Computed values

Compound, System, Method, Remark, Result
gaseous Ge(nPr)4, -, PBE0-D3(BJ), -, Ge-C distance (centre to ligand) 1.961 Å; intrinsic atomic orbital charge on the central Ge 0.96 e; Bader charge on the central Ge 1.56 e
"O-precovered Ru(0001) (0.25 ML, hcp sites, 2×2)", "Hf atom (bonded to 3 N and 5 C, and to O of the surface) of intact adsorbed HfCp(NMe2)3, coverage 0.99 × 10¹⁴ cm⁻²", r2SCAN on r2SCAN+rVV10 geometries, -, "Bader charge of Hf (ground state) 2.34 e; Bader charge of Hf (with the core hole, counting its charge) 2.25 e; adsorbate's gain of Bader electrons with the core hole (which overstates the charge transfer) 0.73"
vapor-phase ligand metathesis of BCl₃ with AlH₃ giving BHCl₂ and AlH₂Cl, -, transition-state theory with Eckart tunneling on ωB97M-V//ωB97X-D3(BJ), "not checked against measurements; in ωB97M-V at 300 °C it's limited by collisions, so only an upper bound; overstated, as the saddle lies below the reactants; a second search found a slower path, over a saddle", "log10 of the reaction probability per collision (100 °C, high-pressure limit) 0.0; log10 of the reaction probability per collision (200 °C, high-pressure limit) 0.0; log10 of the reaction probability per collision (300 °C, high-pressure limit) 0.0; log10 of the reaction probability per collision (400 °C, high-pressure limit) 0.0"
the gas-phase dissociation HfOI → HfO + I, -, ωB97M-V//ωB97X-D3(BJ), not checked against measurements, bond dissociation energy at 0 K 2.61 eV
H interstitial in amorphous InGaZnO₄, "in charge state -1, bonded as H–O(Zn)2(In) with O–Zn 2.06, 2.07 Å and O–In 2.24 Å, next O 2.42 Å from H", DFT (r2SCAN), a learned potential made the glass; this method's wavenumbers just missed their lab check, harmonic O-H stretch wavenumber 3688 cm-1; O-H bond length 0.969 Å; Bader charge of H 0.59 e
H_i in a-Ga-Zn-O (Ga:Zn = 5:1), "per-site values, averaged", hybrid DFT (HSE06), "a learned potential made the glass; not checked against measurements; some of its traps are shallow in r2SCAN, and may ionise in a larger cell", energy as a hydroxyl beside two trapped electrons less that as a hydride (charge -1) -0.11 eV
amorphous Al2O3 with 7.2 OH per nm², "reaction O-H* + Ru(tmm)(CO)3 → O-Ru(CO)3(tmm·H)* (Ru(tmm)(CO)3 = tricarbonyl(trimethylenemethane)ruthenium) at a full inhibitor layer of (dimethylamino)trimethylsilane (bound by SiMe3(NMe2) + H* → SiC3H9* + C2H7N; 2.7 per nm²), 1.11 nm² cell", optB88-vdW//r2SCAN+rVV10, not checked against measurements; one patch of a glass that a learned potential made; the slab has a lower form, "transition-state energy (relative to the separated reactants) 1.96 eV; activation barrier (from the adsorbed state) 2.82 eV; shift of the transition-state energy by the inhibitor (inhibited less uninhibited surface, each at its best site) 1.57 eV; reaction energy (from the separated reactants to the adsorbed products) 1.08 eV"
intermediate in the aqueous cleavage of the Si-B bond of Si(OH)3-BH3⁻ (a cluster model of boron-doped silicon) by HF, "3 further explicit waters, etchant at 1 mol/L, direct path with no adduct; at this point: with the bond whole", B3LYP-D4/C-PCM, -, Si-B distance (bond to the leaving group) 2.158 Å